Computed values

PtZnGa in P42/mmc; the RPA on the rivals' mixture (on r2SCAN's orbitals); energy above the rivals' mixture by the RPA 66 meV per atom
Ca26MgF54 in Fm-3m; r2SCAN; formation energy -4.23 eV/atom
SbTe2Se6 in C2/m; r2SCAN+rVV10; volume 27.4 Å³/atom
Na4CoO3 in Cc, (31-4) surface; r2SCAN+rVV10 (remark: may be polar); surface energy 0.70 J/m2
Zn15TcO16 in Cm, (20-1) surface; r2SCAN; surface energy 1.15 J/m2
In5Bi3 in I4/mcm, (100) surface; r2SCAN+rVV10; surface energy 0.48 J/m2
La4Ir2Br in R-3m; r2SCAN+D4; volume 31.9 Å³/atom
CaCu4Ag in Cmmm, (110) surface; r2SCAN; surface energy 1.23 J/m2
NaAl5Ti2O12 in Pbam, (010) surface; r2SCAN; ionization potential 5.84 eV
Cd2P2O7 in P-1; r2SCAN+rVV10, averaged at 300 K; mean hole mass 3.03 mₑ
CuSn2Sb3 in P-3m1; r2SCAN+rVV10; bulk modulus 64 GPa
MgP4 in P21/c, (100) surface; the study of adsorption in HSE06+D4 (starting from r2SCAN+rVV10's structures); adsorption energy of CO by HSE06+D4 -0.49 eV